Within rev-vdW-DF2, CH2C(O)O on Ir(111) with 9.7 preadsorbed O atoms per nm² (supercell area of 1.03 nm²) (remark: this method missed its lab check on clean surfaces; the layer rearranges into a higher form than its reference, and a lower one may exist; the search may have missed a lower arrangement of the layer) is found to have a formation energy relative to CH4(g), H2O(g) and H2(g) of 3.44 eV and an E_ads − E_ads(clean surface), positive if weaker of 1.16 eV.

Within transition-state theory with Eckart tunneling on r2SCAN-D4//ωB97X-D3(BJ), the gas-phase ligand-exchange reaction TiI4 + Al(C2H5)3 → Ti(C2H5)I3 + Al(C2H5)2I (remark: not checked against measurements; overstated, as the saddle lies below the reactants) is found to have a log₁₀ of the second-order rate constant (cm³ molecule⁻¹ s⁻¹) in the infinite-pressure limit at 100 °C of -18.1, a log₁₀ of the second-order rate constant (cm³ molecule⁻¹ s⁻¹) in the infinite-pressure limit at 200 °C of -17.6, a log₁₀ of the second-order rate constant (cm³ molecule⁻¹ s⁻¹) in the infinite-pressure limit at 300 °C of -17.2 and a log₁₀ of the second-order rate constant (cm³ molecule⁻¹ s⁻¹) in the infinite-pressure limit at 400 °C of -16.9.

splitting of chemisorbed SiHCl into adsorbed SiH and a chlorine adatom on Si-terminated NiSi2(111) was studied in optB88-vdW//rev-vdW-DF2 (remark: not checked against measurements), where its reaction energy with each species adsorbed separately equals -0.24 eV.

Within transition-state theory on r2SCAN+rVV10, one NH3 molecule in porous organosilicate glass (SiCOH) with two methyl groups to three Si (modelled as Si27C18O45H54) (at one cell's bottleneck, centred 2.69 Å from the nearest atom of the undisturbed glass, closest contact H to O 2.36 Å) (remark: not checked against measurements; the glass is a bond-switching model; the top is approximate, as no saddle converged; uncertain by an order of magnitude or more; a real film may be far more permeable) is found to have a log10(P in mol/m/s/Pa) for the given cell, dilute-gas regime, 25 °C of -9.9, a log10(P in mol/m/s/Pa) for the given cell, dilute-gas regime, 200 °C of -11.2 and a log10(P in mol/m/s/Pa) for the given cell, dilute-gas regime, 400 °C of -11.7.